First-principles data

* ordered Zr₀.₅Ti₀.₅O₂ in P2₁, no. 4, (001) facet, film thickness 10.3 Å: DFT-PBE surface energy per unit area 2.1 J m-2
* monoclinic HfO₂, (010) facet, film thickness 5.2 Å: DFT-PBE ionization potential (IP) 3.9 eV
* KFeTe₂ in C2/c, no. 15, Co atom occupying a Fe lattice site, +3% (010) epitaxial strain, dopant fraction 1/8: DFT-PBE (remark: doubtful: the moment doesn't fit the electron count, so bands are partly filled on this k-mesh) net spin magnetisation per cell 1.739 μB, maximum atom-resolved spin moment 2.945 μB
* Y₂O₃ in Pccn, no. 56: DFT-r2SCAN a-axis length 3.933 Å, unit-cell parameter b 12.24 Å, lattice constant c 6.113 Å, crystal density 5.095 g/cc, mean distance to the closest neighbouring atom 2.207 Å, smallest interatomic separation 2.197 Å [experiment: Y2O3 (Ia-3): density 5.031 g/cm³ (theoretical density of full-dense solid)]
* HfSSe in P3m1, no. 156, neutral interstitial Cu atom, 27-site supercell, all Δμ = 0 relative to the elemental phases: DFT-PBE (remark: doubtful: it includes the strain energy of another functional's geometry) formation energy E_f 0.7 eV
* ZrSnSe4 in Imma: PET-MAD-S 1.6 (machine-learned potential) ΔEf -1.0 eV atom⁻¹
* CoNi₃Si₈ in Cmmm, no. 65, neutral native Si interstitial, 24-atom simulation cell: DFT-PBEsol density of electronic states g(E) within roughly 0.4 eV on either side of the Fermi level 0.291 states/eV per atom
* Sr₂PtAgAs₂ in P6̄m2, no. 187: DFT-PBEsol a-axis length 4.341 Å, lattice constant c 8.732 Å
* InTe in I4/mcm, no. 140, neutral In vacancy (10-fold site), indium-rich, 32 atoms/cell: DFT-PBE (remark: doubtful: it includes the strain energy of another functional's geometry) formation energy E_f 0.1 eV
* W2SSe3 in Pmc21, sheet, 1 layer: r2SCAN+D3(BJ) (remark: doubtful) electron band mass 0.34 m₀
* Hf₃S₂Se₂Te₂, neutral S vacancy in a sheet, 27-atom simulation cell: DFT-r2SCAN density of electronic states g(E) within roughly 0.4 eV on either side of the Fermi level 0.303 states/eV per atom
* chalcopyrite MgSiAs₂ in I4̄2d, no. 122, (110) facet, film thickness 12.6 Å: DFT-PBEsol ionization potential (IP) 5.3 eV
* MnP-type PtSi, (010) facet, film thickness 5.5 Å: MACE-MPA-0 (machine-learned potential) surface energy per unit area 1.4 J m-2
* Zr2Si in I4/mcm, (101) surface, 6.2 Å film: DFT-PBEsol surface energy per unit area 2.2 J m-2
* CrVO₃ in R3c, no. 161: DFT-r2SCAN (remark: not the ground state) ΔEf -2.5 eV atom⁻¹
* ordered PdGe₀.₂₅Si₀.₇₅ in Pm, no. 6, Sb atom occupying a Si lattice site (site 2 of 3), -3% biaxial strain in the (010) plane (indexed on the ordered cell), 16.7% Sb doping: DFT-PBE density of electronic states g(E) within roughly 0.4 eV on either side of the Fermi level 0.304 states/eV per atom